Computed values

Compound, Symmetry, System, Functional, Result
TiSSe, Pc, -, PET-OMAD-S (machine-learned potential), mean atomic volume 26 A^3/atom
PbMg2Se2Te, P3m1, -, SCAN+rVV10, theoretical minimum direct energy gap 1.815 eV
MnFe5Al6, "P4/mmm, No. 123", +1.12% [110]/[001] shear strain, PET-OMat-S (machine-learned potential), E_strain 0.625 meV/atom; stress in shear 1.474 GPa
BaMgAg2Ta2O8, "P-3, No. 147", -, mBJ, electron band mass 0.58 m0